Simulation summary

When the (1 0 0) face of orthorhombic Mo2C (molybdenum hemicarbide) (Pnnm, no. 58) (terminated by 2 Mo over C) is calculated with r2SCAN, the workfunction is 4.5 eV. Experiment gives Mo2C (phase not stated) a work function of 4.74 eV.
When the (100) surface of Sr3OsO6 (P-1) (ending in O over 2 Sr and, on the other side, ending in O over O and SrOs) is calculated with r2SCAN, the mean surface energy γ is 0.93 J m⁻² and the tensile surface stress averaged over both faces and all in-plane directions is 0.1 N/m.
We ran r²SCAN with HSE06 band edges on a Tm-on-Rb antisite defect in monoclinic RbTmP4O12 (P2_1/c, no. 14) (at the chemical potential limit most favorable to the defect) (remark: further charges may be stable) and found that its defect formation energy E^f for a mid-gap Fermi level is 3.09 eV.
When a defect pair of a Ge-for-Si substitution and a Hf-for-Si substitution in β-trisilicon tetranitride is calculated with r2SCAN, the metastable (0/-) charge transition level above the VBM is 4.04 eV and the metastable (-/2-) charge transition level above the VBM is 3.33 eV.
When a neutral vacancy on the Hg sublattice in tetragonal Hg2GeSiP4 (I-4, no. 82) (Hg-rich growth conditions, 2c site at fractional coordinates (0, 0.5, 0.25)) is calculated with r2SCAN, the ΔE_f is 1.7 eV.
When a vanadium-for-Zn substitution in rhombohedral Zn5Se4S (R3m, no. 160) (at (0, 0, 0.2), Wyckoff 3a) is calculated with r²SCAN with HSE06 band edges, the number of unpaired spins in charge state +1 is 2 and the number of unpaired spins in charge state 0 is 3.
When a Zr-for-Zn substitution in ZnSe (zinc monoselenide) is calculated with r²SCAN with HSE06 band edges (remark: further charges may be stable), the number of unpaired spins in charge state +2 is 0.00, the number of unpaired spins in charge state +1 is 1 and the number of unpaired spins in charge state 0 is 2.
When C15 CaPd2(1 0 0) (Fd-3m, no. 227) (terminated by half a layer of Ca over 2 Pd) is calculated with r2SCAN, the azimuthally averaged tensile surface stress is 1.1 N/m.
When a vacancy on the P sublattice in triclinic RuSi4P4 (P1, no. 1) (at (0.16, 0.02, 0.32), Wyckoff 1a) is calculated with DD-RSH-CAM, the (2-/3-) charge transition level above the VBM is 1.78 eV and the (2-/3-) charge transition level below the CBM is 0.31 eV.
We ran r2SCAN on hexagonal Mg-Au-Ga compound MgAuGa(10-10) (P-62m, no. 189) (terminated by Mg over Au) and found that its azimuthally averaged tensile surface stress is 1.4 N/m.
When the (10-11) face of rhombohedral potassium strontium niobium chloride (K2SrNb6Cl18) (R-3, no. 148) (terminated by half a layer of Sr over Cl) is calculated with r2SCAN, the azimuthally averaged tensile surface stress is -0.2 N/m.
We ran r2SCAN on the (011) surface of MnFeCo6 (Amm2) (ending in half a plane of Co over 2 Co and FeCo and, on the other side, ending in half a plane of Co over MnCo) and found that its mean surface energy γ is 2.71 J m⁻² and its tensile surface stress averaged over both faces and all in-plane directions is 1.7 N/m.
When the Sr self-interstitial in matlockite-type strontium chloride fluoride (P4/nmm, no. 129) is calculated with HSE06 (remark: further charges may be stable), the (2+/+) charge transition level above the VBM is 5.85 eV, the (2+/+) charge transition level below the CBM is 1.52 eV, the (+/0) charge transition level above the VBM is 6.68 eV and the (+/0) charge transition level below the CBM is 0.69 eV.
When a Cl-for-O substitution in tetragonal MgGa2O4 (magnesium gallium oxide) (P4_122, no. 91) (Wyckoff position 8d at (0.01, 0.26, 0.75)) is calculated with r²SCAN with HSE06 band edges (remark: further charges may be stable), the number of unpaired spins in charge state +1 is 0.00 and the number of unpaired spins in charge state 0 is 1.
When YGaI (P-3m1) is calculated with r²SCAN+rVV10, the layer thickness between outermost atomic planes is 8.04 angstrom, the strain ε of the layer when freed from the bulk is 0.0 %, the basal spacing of the crystal is 11.46 angstrom and the d_min (interlayer, atom to atom) is 4.19 angstrom.
When the (11-20) surface of AlSiCN (P3m1) (ending in AlSiCN over AlSiCN, from the bulk band edges) is calculated with HSE06, the EA is 1.8 eV.